Calculated properties

We ran LDA on r2SCAN+rVV10 geometries on an m-HfO2 (-111) slab in vacuum (P21/c, 6 cation layers) (with 2 H2O taken up on each face, doped with 1 Al for Hf and 1 interstitial H per 44 Å² cell, dopants in the outermost cation layer) (remark: the same calculation in r2SCAN+rVV10 missed its lab check) and found that its dopant site energy relative to the mid-film position (negative = more stable) is -0.666 eV per Al. We ran r2SCAN on r2SCAN+rVV10 geometries on a wurtzite GaN (10-10) slab model (space group P63mc, 6 cation layers, no substrate) (bare 2×1 supercell of 33 Å² with 1 Al substituting for Ga, dopants in the surface cation layer) (remark: the same calculation in r2SCAN+rVV10 missed its lab check) and found that its dopant site energy relative to the mid-film position (negative = more stable) is -0.091 eV per Al. When an m-ZrO2 (-111) slab in vacuum (P21/c, 6 cation layers) (bare, Al_Zr (1) and F_O (1) per 44 Å² cell, both in the outermost cation layer) is calculated with PBEsol on r2SCAN+rVV10 geometries (remark: the same calculation in r2SCAN+rVV10 missed its lab check), the dopant site energy relative to the mid-film position (negative = more stable) is -0.956 eV per Al.